{"compound": "Ti3V2Si3", "space_group": "P63/mcm", "system": "(0001) surface", "method": "r2SCAN", "WF [eV]": 3.68}
{"compound": "HSiY(021) slab", "space_group": "Cmcm", "method": "r2SCAN", "WF [eV]": 4.33}
{"compound": "Nb6MoRu", "space_group": "R-3m", "system": "(01-18) surface", "method": "r2SCAN+rVV10", "WF [eV]": 4.53}
{"compound": "L12 Pt3Y(221) slab", "space_group": "Pm-3m", "method": "r2SCAN", "WF [eV]": 4.06}
{"compound": "RhS6Ti3(2-1-16) slab", "space_group": "R-3", "method": "r2SCAN", "WF [eV]": 4.96}
{"compound": "Hf2Pd", "space_group": "I4/mmm", "system": "(001) surface", "method": "r2SCAN", "WF [eV]": 4.37}
{"compound": "C16 NiZr2(112) slab", "space_group": "I4/mcm", "system": "treated as non-magnetic", "method": "r2SCAN", "WF [eV]": 3.60}
{"compound": "Sc5Se4Si(001) slab", "space_group": "I4/m", "method": "r2SCAN", "WF [eV]": 3.12}
{"compound": "PTi3(120) slab", "space_group": "P42/n", "method": "r2SCAN", "WF [eV]": 3.68}
{"compound": "Ba4SbSn(213) slab", "space_group": "I41/amd", "method": "r2SCAN", "WF [eV]": 2.17}
{"compound": "LaAgSb2", "space_group": "P4/nmm", "system": "(103) surface", "method": "r2SCAN", "WF [eV]": 3.99}
{"compound": "Hg5Pb(012) slab", "space_group": "Pmmn", "method": "r2SCAN+rVV10", "WF [eV]": 4.33}
{"compound": "CuPr2Rh2(021) slab", "space_group": "Cmce", "method": "r2SCAN", "WF [eV]": 2.49}
{"compound": "IrSr2(111) slab", "space_group": "Fm-3m", "method": "r2SCAN", "WF [eV]": 2.38}
{"compound": "Ge2Rh4Y(211) slab", "space_group": "Pnma", "method": "r2SCAN", "WF [eV]": 3.98}
{"compound": "La5ZnPb3", "space_group": "P63/mcm", "system": "(11-22) surface", "method": "r2SCAN", "WF [eV]": 3.17}
{"compound": "inverse perovskite CInTi3(111) slab", "method": "r2SCAN", "WF [eV]": 4.67}
{"compound": "Ag3GePd6(10-1) slab", "space_group": "P21/m", "method": "r2SCAN", "WF [eV]": 4.45}
{"compound": "As2Ba2MnO2Zn2(105) slab", "space_group": "I4/mmm", "method": "r2SCAN", "WF [eV]": 2.52}
{"compound": "RuSi2Sr(061) slab", "space_group": "Cmcm", "method": "r2SCAN", "WF [eV]": 3.51}
{"compound": "Hf2TiN", "space_group": "Immm", "system": "(010) surface", "method": "r2SCAN", "WF [eV]": 3.41}
{"compound": "La2ZnSb4", "space_group": "P-4m2", "system": "(110) surface", "method": "r2SCAN", "WF [eV]": 3.97}
{"compound": "eta2-AlCu(010) slab", "space_group": "C2/m", "method": "r2SCAN", "WF [eV]": 4.74}
{"compound": "AuHf(211) slab", "space_group": "P4/mmm", "method": "r2SCAN", "WF [eV]": 3.95}